Computed values

formula, case, method, remark, weakening of adsorption relative to the clean surface (positive if weaker) [eV]
"Si3H8 adsorbed on the N(CH3)2-precovered, Si-terminated C54-TiSi2(111) surface (3.7 N(CH3)2/nm²)", surface cell area 1.36 nm², optB88-vdW//rev-vdW-DF2, the same calculation in rev-vdW-DF2 missed its lab check on clean surfaces; an adsorbed state may be short-lived; it may split as it lands; it binds differently on the clean surface, 0.12
atomic H adsorbed on Ir(211) precovered with 2.2 (MeCp) per nm², 1.82 nm² cell, optB88-vdW//rev-vdW-DF2, the same calculation in rev-vdW-DF2 missed its lab check on clean surfaces; the clean surface's cell may differ in width, 0.11
AlH(CH3)2 adsorbed on Al-terminated RuAl(100) precovered with 13.0 F per nm², 1.07 nm² cell, optB88-vdW//rev-vdW-DF2, the same calculation in rev-vdW-DF2 missed its lab check on clean surfaces; the surface itself rearranges; it binds differently on the clean surface, 0.17
HCOO/Rh(111) with 1.9 acac nm⁻² preadsorbed, "1.57 nm² cell, acac: acetylacetonate", r2SCAN+rVV10//rev-vdW-DF2, the same calculation in rev-vdW-DF2 missed its lab check on clean surfaces; the slab's lower magnetic state isn't used; the clean surface's cell may differ in width, -0.11
SiHI2 on CoSi(100) with mixed Co/Si termination and an iPr-dad precoverage of 0.6 per nm², "1.56 nm² cell, iPr-dad: 1,4-diisopropyl-1,4-diazabutadiene", r2SCAN+rVV10//rev-vdW-DF2, the same calculation in rev-vdW-DF2 missed its lab check on clean surfaces; an adsorbed state may be short-lived; the slab's lower magnetic state isn't used; the clean surface's cell may differ in width, 0.04
Al(N(CH3)2)3 adsorbed on Al/Ni-terminated NiAl(110) precovered with 3.0 (EtCp) per nm², surface cell area 1.64 nm², rev-vdW-DF2, this method missed its lab check on clean surfaces; it may split as it lands; it binds differently on the clean surface, 1.65
H2/Mo(321) with 2.4 acac nm⁻² preadsorbed, "1.67 nm² cell, acac: acetylacetonate", r2SCAN+rVV10//rev-vdW-DF2, the same calculation in rev-vdW-DF2 missed its lab check on clean surfaces; it may split as it lands; the clean surface's cell may differ in width, 0.10
adsorbed NH2 on Me-amd-precovered (2.4 nm⁻²) Ru(10-15), "1.69 nm² cell, Me-amd: N,N'-dimethylacetamidinate", RPBE//rev-vdW-DF2, the same calculation in rev-vdW-DF2 missed its lab check on clean surfaces; the clean surface's cell may differ in width, 0.95